DFT results

Compound & Case & Theory & Remark & Result \\
\hline
aqueous oxidation of the Si-B bond of SiH2(OH)-BH3⁻ (a cluster model of boron-doped silicon) by H2O2 with NH3 & 1 mol dm⁻³ preassociated etchant, 3 further water molecules treated explicitly, oxidation in one elementary step & PBE0-D3(BJ)/SMD//B3LYP-D4 & this method missed its lab check & free energy of activation ΔG_act (25 °C, max. rise from reactants or any prior minimum) 100.5 kJ mol⁻¹; log10 of the reaction rate per bond in 1/s from the Eyring equation at 25 °C with the preassociated etchant complex at 1 M -4.8 \\
Si(100)-(2×1), with one NH2 and one H on each dimer, and every NH2 on the same side of the row & Cl atom (bonded to Ta; one of 5 alike) of intact adsorbed TaCl5, coverage 0.85 per nm² & r2SCAN+rVV10 & - & Cl–Ta bond length 2.34 Å; height along the surface normal, measured from the adsorbate-free slab's topmost heavy atom 1.9 Å \\